Calculations on an O atom (bonded to 2 In, 1 Ga and 1 Zn; 3.06 Å from the defect) at interstitial H (charge -1; as a hydroxyl; nearest metals Ga at 2.4 Å, In at 2.5 Å, In at 2.6 Å, In at 2.8 Å and Ga at 3.0 Å) in low-density amorphous InGaZnO$_4$ (4.75 g/cm³) with r2SCAN meta-GGA (remark: not checked against measurements; a learned potential made the glass; it may ionize in a larger cell; metals trap two of the electrons, and in HSE06 such forms are almost never as stable as charge +1; without the cell's charged background, about 0.2 eV higher per unit of positive charge; with the core hole its sign may differ) yield a ΔE$_B$(O 1s, initial state) with respect to the pristine-film O average of -0.27 eV and an O 1s binding energy shift in the initial-state approximation, relative to the same atom without the defect of -0.40 eV.